Simulation summary

antipolar orthorhombic (Pbca) ZrO<sub>2</sub> doped with 6.25 cat.% Sn, ε<sub>xx</sub> = ε<sub>yy</sub> = -2% referred to the polar phase's (111) plane, this phase's own lowest-energy orientation, one SQS realization, Zr<sub>30</sub>Sn<sub>2</sub>O<sub>64</sub> by HSE06 on r2SCAN+rVV10 geometries (remark: not checked against measurements) => computed bandgap energy (counting any defect levels) 5.4 eV
Mg and Ge co-doped wurtzite GaN (8.33% and 8.33% of cation sites, respectively), 0 GPa, one Ga<sub>40</sub>Mg<sub>4</sub>Ge<sub>4</sub>N<sub>48</sub> quasirandom supercell, spatially uniform +P to −P switching through P6_3/mmc by HSE06 on r2SCAN+rVV10 geometries => computed bandgap energy (at the transition state) 2.5 eV
monoclinic P21/c ZrO<sub>2</sub> co-doped with Mg (6.25%) and Nb (12.5%) on the cation sublattice, zero stress, one Zr<sub>26</sub>Nb<sub>4</sub>Mg<sub>2</sub>O<sub>64</sub> special quasirandom structure (SQS) by r²SCAN (remark: not checked against measurements) => computed bandgap energy (counting any defect levels) 3.5 eV
Y-substituted wurtzite Al<sub>0.67</sub>Sc<sub>0.33</sub>N (16.7% cation-site substitution), ε = +1% (biaxial), (0001) film, Al<sub>24</sub>Sc<sub>16</sub>Y<sub>8</sub>N<sub>48</sub> SQS supercell, collective wurtzite-to-wurtzite inversion via the layered-hexagonal geometry by HSE06 on r2SCAN+rVV10 geometries => computed bandgap energy (at the transition state) 2.0 eV
layered hexagonal (held flat) Al0.75Sc0.25N with Zr on 6.25% of the cation sites and compensating vacancies on 2.08% of the cation sites, clamped to the wurtzite phase's (0001) plane at +2% biaxial strain, one quasi-random Al32Sc12Zr3N48 cell by PBEsol (remark: the same calculation in HSE06 missed its lab check) => computed bandgap energy (counting any defect levels) 1.5 eV
zincblende Al<sub>0.67</sub>Sc<sub>0.33</sub>N with 2.08% of the anion sites occupied by As, zero stress, one Al<sub>32</sub>Sc<sub>16</sub>N<sub>47</sub>As special quasirandom structure (SQS) by HSE06 on r2SCAN+rVV10 geometries (remark: this method missed its lab check) => computed bandgap energy (counting any defect levels) 3.1 eV
polar orthorhombic (Pca21) ZrO<sub>2</sub> with Ga on 3.12% of the cation sites and V on 3.12% of the cation sites, zero external stress, one special quasi-random Zr<sub>30</sub>GaVO<sub>64</sub> cell, domain-wall-free switching with interchange of the spacer and polar layers by HSE06 on r2SCAN+rVV10 geometries => computed bandgap energy (at the transition state) 3.6 eV
a bilayer of PtSSe (Se-Pt-S from the bottom) on SnS2 in AbC AbC stacking, sites lettered from the bottom, anions in capitals, strained to a common lattice by HSE06 on r2SCAN+rVV10 geometries (remark: not checked against measurements) => computed bandgap energy 1.2 eV
polar orthorhombic (Pca21) Hf<sub>0.5</sub>Zr<sub>0.5</sub>O<sub>2</sub> with Ba on 6.25% of the cation sites and compensating vacancies on 3.12% of the O sites, (001)-oriented film at 0% epitaxial strain, biaxial, one Hf<sub>15</sub>Zr<sub>15</sub>Ba<sub>2</sub>O<sub>62</sub> special quasirandom structure, uniform switching through the Pbcm phase, oxygen ions passing through the cation planes by HSE06 on r2SCAN+rVV10 geometries => computed bandgap energy (at the transition state) 5.1 eV
layered hexagonal (held flat) AlN with Mg on 6.25% of the cation sites and W on 2.08% of the cation sites, stress-free, one quasi-random Al44Mg3WN48 cell by HSE06 on r2SCAN+rVV10 geometries (remark: this method missed its lab check) => computed bandgap energy (counting any defect levels) 2.0 eV
antipolar orthorhombic (Pbca) ZrO2 with C on 1.56% of the anion sites and compensating vacancies on 1.56% of the O sites, stress-free, Zr32CO62 cell by HSE06 on r2SCAN+rVV10 geometries (remark: not checked against measurements) => computed bandgap energy (counting any defect levels) 3.3 eV
La,H-codoped polar orthorhombic HfO<sub>2</sub> (Pca2₁) with La on 6.25% of cation sites and H on 3.12% of anion sites, fully relaxed, one Hf<sub>30</sub>La<sub>2</sub>O<sub>62</sub>H<sub>2</sub> SQS, uniform switching through the tetragonal P4_2/nmc structure by HSE06 on r2SCAN+rVV10 geometries (remark: the tetragonal structure is distorted) => computed bandgap energy (at the transition state) 5.8 eV
α-In<sub>2</sub>Se<sub>3</sub>-type monolayer Al<sub>2</sub>S<sub>2</sub>Se (S-Al-S-Al-Se, bottom to top), top-tetrahedral reversed form strained to the lattice of the bottom-tetrahedral polar form by LDA (remark: not checked against measurements) => computed bandgap energy 2.2 eV
perovskite SrZrO3 with 1 La for Sr and 1 N for O in 8 formula units, lowest arrangement found, stress-free, space group Pm by DD-PBE0 on r2SCAN+rVV10 geometries (remark: not checked against measurements) => computed bandgap energy 4.5 eV
BaTiO<sub>3</sub> perovskite with 1 Zn on Ti sites and 1 oxygen vacancy per 8 f.u., most stable configuration found, cell and ions fully relaxed, Cm symmetry by HSE06 on r2SCAN+rVV10 geometries (remark: not checked against measurements) => computed bandgap energy 3.4 eV
rutile TiO<sub>2</sub> codoped with 1 Bi_Ti and 1 F_O per 16 f.u., most stable configuration found, relaxed to zero stress, Fmm2 symmetry by DD-PBE0 on r2SCAN+rVV10 geometries (remark: not checked against measurements; the rutile cell can't hold a distortion that may lower it) => computed bandgap energy 2.6 eV
Ga and Gd co-doped wurtzite AlN (8.33% and 8.33% of cation sites, respectively), stress-free, single Al<sub>40</sub>Ga<sub>4</sub>Gd<sub>4</sub>N<sub>48</sub> special quasirandom structure, lowest-barrier path found without constraints for polarization reversal in 48 formula units by HSE06 on r2SCAN+rVV10 geometries (remark: 4f levels left out) => computed bandgap energy (at the transition state) 4.3 eV
monoclinic P21/c ZrO<sub>2</sub> co-doped with Si (3.12%) and Ti (3.12%) on the cation sublattice, zero stress, one Zr<sub>30</sub>SiTiO<sub>64</sub> special quasirandom structure (SQS) by HSE06 on r2SCAN+rVV10 geometries (remark: not checked against measurements) => computed bandgap energy (counting any defect levels) 4.8 eV
monoclinic (P21/c) ZrO2 with Ga on 6.25% of the cation sites and compensating vacancies on 1.56% of the O sites, clamped to the polar phase's (001) plane at +1% biaxial strain, in its own lowest orientation, one quasi-random Zr30Ga2O63 cell by HSE06 on r2SCAN+rVV10 geometries (remark: not checked against measurements) => computed bandgap energy (counting any defect levels) 5.3 eV
polar orthorhombic (Pca21) HfO2 with Sr on 3.12% of the cation sites and Nb on 6.25% of the cation sites, stress-free, one quasi-random Hf29Nb2SrO64 cell, uniform polarization reversal with oxygen crossing the cation planes, through Pbcm by HSE06 on r2SCAN+rVV10 geometries => computed bandgap energy (at the transition state) 4.7 eV
polar orthorhombic (Pca21) HfO2 with Y on 3.12% of the cation sites and V on 3.12% of the cation sites, stress-free, one quasi-random Hf30YVO64 cell by HSE06 on r2SCAN+rVV10 geometries (remark: not checked against measurements) => computed bandgap energy (counting any defect levels) 3.0 eV
polar orthorhombic (Pca21) ZrO<sub>2</sub> with Sc on 12.5% of the cation sites and W on 6.25% of the cation sites, zero external stress, single Zr<sub>26</sub>Sc<sub>4</sub>W<sub>2</sub>O<sub>64</sub> SQS cell, concerted ferroelectric switching by O migration across the cation layers via Pbcm by HSE06 on r2SCAN+rVV10 geometries => computed bandgap energy (at the transition state) 3.5 eV
polar orthorhombic (Pca21) HfO<sub>2</sub> with Lu on 6.25% of the cation sites and compensating vacancies on 1.56% of the O sites, biaxially strained (0%) (111) film, single Hf<sub>30</sub>Lu<sub>2</sub>O<sub>63</sub> SQS, coherent polarization reversal through the tetragonal structure by HSE06 on r2SCAN+rVV10 geometries => computed bandgap energy (at the transition state) 5.5 eV
rutile TiO2 with 1 Nd for Ti and 1 Ta for Ti in 16 formula units, lowest arrangement found, stress-free, space group Cm by HSE06 on r2SCAN+rVV10 geometries (remark: not checked against measurements; the rutile cell is partly reconstructed; the rutile cell can't hold a distortion that may lower it; 4f levels left out) => computed bandgap energy 3.4 eV
monoclinic P21/c HfO<sub>2</sub> with 12.5% cation-site Ho doping and 3.12% of O sites vacant for charge compensation, zero stress, one Hf<sub>28</sub>Ho<sub>4</sub>O<sub>62</sub> special quasirandom structure (SQS) by HSE06 (remark: not checked against measurements; 4f levels left out) => computed bandgap energy (counting any defect levels) 5.3 eV
(Sc, W):Hf<sub>0.5</sub>Zr<sub>0.5</sub>O<sub>2</sub>, antipolar orthorhombic Pbca, Sc/(all cations) = 6.25%, W/(all cations) = 3.12%, zero stress, one Zr<sub>15</sub>Hf<sub>14</sub>Sc<sub>2</sub>WO<sub>64</sub> special quasirandom structure (SQS) by r2SCAN+rVV10 (remark: not checked against measurements) => computed bandgap energy (counting any defect levels) 3.0 eV
B3-type AlN with cation-site occupancies of 4.17% Ga and 4.17% Gd, zero stress, one Al<sub>44</sub>Ga<sub>2</sub>Gd<sub>2</sub>N<sub>48</sub> special quasirandom structure (SQS) by HSE06 on r2SCAN+rVV10 geometries (remark: this method missed its lab check; 4f levels left out) => computed bandgap energy (counting any defect levels) 4.3 eV
wurtzite AlN with Zn on 8.33% of the cation sites and Zr on 8.33% of the cation sites, (0001) film at 0% biaxial strain, one quasi-random Al40Zn4Zr4N48 cell, lowest unconstrained path found for polarization reversal in 48 formula units by HSE06 on r2SCAN+rVV10 geometries => computed bandgap energy (at the transition state) 3.2 eV
GaN:P (wurtzite, 2.08% of anion sites substituted), zero stress, Ga<sub>48</sub>PN<sub>47</sub> supercell, homogeneous polarization switching via the layered hexagonal phase by HSE06 on r2SCAN+rVV10 geometries => computed bandgap energy (at the transition state) 2.6 eV
tetragonal HfO<sub>2</sub>:Ca,Ta (P42/nmc, 6.25% Ca and 12.5% Ta relative to all cations), zero stress, one Hf<sub>26</sub>Ta<sub>4</sub>Ca<sub>2</sub>O<sub>64</sub> special quasirandom structure (SQS) by r²SCAN (remark: not checked against measurements; the tetragonal cell is distorted, and is tetragonal only on average) => computed bandgap energy (counting any defect levels) 4.4 eV
m-phase Hf<sub>0.5</sub>Zr<sub>0.5</sub>O<sub>2</sub> (P21/c) with a titanium content of 12.5% of all cations, ε<sub>xx</sub> = ε<sub>yy</sub> = -2% referred to the polar phase's (111) plane, this phase's own lowest-energy orientation, one SQS realization, Hf<sub>14</sub>Zr<sub>14</sub>Ti<sub>4</sub>O<sub>64</sub> by r²SCAN (remark: not checked against measurements; the monoclinic phase is strongly distorted) => computed bandgap energy (counting any defect levels) 3.6 eV